Simulation summary

Formula  Symmetry  System  Method  Remark  Elastic Debye temperature θ_D [K]  lab value
Cs₂NiF₄  #139  -  HSE  -  218.1  -
EuMg₅  #12  -  MACE-MPA-0 (machine-learned potential)  doubtful: it relaxed to a cell whose proportions differ from the given one's by over 8%  216.2  -
TiBi₂Sb  #36  -  HSE  -  229.4  -
K₂Li₂HfS₄  #12  -  HISS  -  323.0  -
Ag2CdPbS3Te  Cm  -  GGA-PBEsol  -  163.6  -
boron sulfide  #152  -  LDA  -  433.8  -
lithium niobate  #12  -  GGA-PBEsol  -  450.9  LiNbO3 (hexagonal, R3c): Debye temperature 560 K (single crystal)
half-Heusler URhSb  -  -  GGA-PBEsol  -  222.6  -
LiSr₂AuO₄  #123  -  vdW-DF2  -  336.4  -
Li4HfS4  I-42m  -  GGA-PBEsol  -  259.2  -
KInCl₃  #148  -  r²SCAN  -  147.6  -
Sc₄AlSeS₂  #10  -  GGA-PBEsol  -  435.5  -
Ni3Sb  I4/mmm  -  GGA-PBEsol  -  354.7  -
La2PtCuAl4  Amm2  -  r²SCAN  -  317.5  -
TiNb₂Ga₃  #65  -  HSE  -  386.5  -
BeCo₂Si  #123  -  HSE  -  742.3  -
LiCuSe  #194  -  r²SCAN  -  232.0  -
La4Zn4SiGe3  C2  -  GGA-PBEsol  -  340.9  -
MoSn2  Fddd  -  r²SCAN  -  338.3  -
TiZnGa₂  #123  -  HSE  -  438.9  -
Nb₃CAs  #63  at the lattice parameters of V₃CAs  GGA-PBEsol  -  563.7  -
Ti₂CrAg  #123  -  GGA-PBEsol  -  298.8  -
LaPt  #194  -  HSE  -  164.4  -
Cs2CaClI3  Immm  -  r²SCAN  -  120.5  -
Rb₂K₂HgP₂  #166  -  BEEF-vdW  -  154.0  -
Ga₅AlN₃P₃  #8  -  PET-MAD-S 1.6 (machine-learned potential)  -  520.6  -
SrCd₂Sn₂  #11  at the lattice parameters of SrZn₂Sn₂  r²SCAN  -  223.8  -
NbVIr10  C2/m  on the lattice of ZrNbIr10  GGA-PBEsol  -  427.4  -
CdHgZnS₃  #156  -  GGA-PBEsol  -  220.2  -
molybdenum monoarsenide  #194  -  HSE  -  513.3  -
TiFeCoGe  F-43m  on the lattice of CrFeCoGe  r²SCAN  -  504.7  -
MgZnLa2Ge2  Immm  on the lattice of MgZnLa2Sn2  r²SCAN  -  258.6  -